gaseous TeCl(SMe) by PBE0-D3(BJ) => central-atom-to-ligand Te-Cl distance 2.358 Å, central-atom-to-ligand Te-S distance 2.326 Å, partial charge on the central Te from IAO population analysis 0.43 e, QTAIM atomic charge q(Te) at the central atom 0.70 e
gaseous TeCl(hmds), hmds: bis(trimethylsilyl)amido by PBE0-D3(BJ) => central-atom-to-ligand Te-Cl distance 2.367 Å, central-atom-to-ligand Te-N distance 1.989 Å, partial charge on the central Te from IAO population analysis 0.61 e, QTAIM atomic charge q(Te) at the central atom 0.90 e